DFT results

tetragonal Al2NbRhRu2 (P4mm), (110) surface plane, 6.5 Å thick layer
functional: MACE-MPA-0 (machine-learned potential)
surface energy: 2.02 J/m2

rhombohedral Be3HgS3Te (R3m)
functional: r2SCAN meta-GGA
formation energy: -0.68 eV/atom

trigonal Co4IrPt (P-3m1)
functional: PET-OMat-S (machine-learned potential)
remark: without LO-TO splitting
highest zone-center phonon frequency: 276 cm-1

tetragonal Co2PrSi2 (I4/mmm), (100) surface plane, 3.9 Å thick layer
functional: DFT (PBEsol)
density of states within about 0.2 eV of the Fermi level: 1.322 states/eV per atom
spin polarisation near the Fermi level: 64.44 %
largest spin moment on one atom: 1.133 μB